formula  symmetry  system  functional  (11-20) out-of-plane strain [%]
TaNbC  P3m1  -1.5% biaxial strain in the (11-20) plane  DFT (PBEsol)  1.032
SnAlMg6  P-6m2  biaxially strained by +2.25% in the (11-20) plane  DFT (PBE)  -1.612
GaIn5N6  P3m1  +1.5% biaxial strain in the (11-20) plane  DFT (PBE)  -1.174
Ti8C5  R-3m  biaxially strained by +1% in the (11-20) plane  DFT (PBEsol)  -0.471